Simulation summary

Task: estimate the LAK ΔSCF on r2SCAN geometries result for an O atom (of a hydroxyl; neighbours Zn at 1.88 Å (which has 4 O), In at 2.20 Å (6 O); H at 0.997 Å; 1.0 Å from the defect) at an O vacancy holding two H (charge +2; as one H on metal and a hydroxyl; the missing O was bonded to 1 In, 1 Ga and 2 Zn; nearest metals Ga at 1.9 Å, Zn at 2.1 Å, Zn at 2.5 Å, In at 2.6 Å and Ga at 3.5 Å) in InGaZnO4 quenched into the amorphous state at 3 K ps⁻¹ (remark: a learned potential made the glass; includes a lasting rearrangement of the glass; without the cell's charged background, about 0.2 eV higher per unit of positive charge).
Answer: O 1s chemical shift in binding energy, referenced to the average of all O sites in the defect-free film 0.73 eV